DFT results

Within r2SCAN+rVV10, Br2CsGeI (P4/mmm, tetragonal) is found to have an effective mass of electrons in the (001) plane of 1.0 m0 and a m_e*[001] of 0.040 m0.
Ag2Br8Th (C2/m, monoclinic) was studied in r2SCAN+rVV10, where its effective electron mass at 24° to the [101] direction equals 1.0 m0 and its effective electron mass at 3° to the [10−1] direction equals 35 m0.
Within r2SCAN+rVV10, ordered Rb1.5K1.5Bi (P3m1, trigonal) is found to have an effective mass of electrons in the (001) plane of 0.14 m0 and a m_e*[001] of 0.085 m0.
Within r2SCAN+rVV10, KCaCl3 (Cmcm) is found to have an a-axis electron effective mass of 0.52 m0, a conduction-band effective mass along b of 1.0 m0 and a m_e*[001] of 2.0 m0.